Simulation summary

DFT-r2SCAN gives a regular Si-N bond near the interface of nitrided SiO2 on 4H-SiC(11-20) (0.8 Å into the 4H-SiC from interface 1, total charge 0, reaction: Si-N + H2 → Si-H + H-N) (remark: one path at one site in one model; only H's modes are counted; not checked against measurements) a change in forward barrier height due to zero-point energy, for hydrogen of 0.062 eV, a zero-point correction to the forward migration or reaction barrier for ²H of 0.044 eV, a ΔZPE of the reverse barrier with hydrogen of -0.137 eV, a zero-point contribution to the barrier of the back reaction with deuterium of -0.097 eV, a reaction ZPE change, products minus reactants, with ¹H of 0.198 eV and a ZPE correction to the reaction energy (D) of 0.140 eV.